Calculations on an As-for-Si substitution (As(Si)) in 4H-SiC (4H phase, silicon k position, q = +1, 1×10²⁶ defects/m³, no scattering by free electrons or holes) with PBEsol (partly with r2SCAN force constants) + T-matrix and Boltzmann transport (remark: the same calculation in r2SCAN missed its lab check on dopants that give free carriers) yield a mode-averaged phonon scattering rate at 2 THz due solely to defect-induced mass disorder of 0.26 ns⁻¹, a mode-averaged phonon scattering rate at 3 THz due solely to defect-induced mass disorder of 1.7 ns⁻¹, a mode-averaged phonon scattering rate at 4 THz due solely to defect-induced mass disorder of 8.1 ns⁻¹, a mode-averaged phonon scattering rate at 6 THz due solely to defect-induced mass disorder of 160 ns⁻¹, a mode-averaged phonon scattering rate at 8 THz due solely to defect-induced mass disorder of 88 ns⁻¹ and a mode-averaged phonon scattering rate at 12 THz due solely to defect-induced mass disorder of 52 ns⁻¹.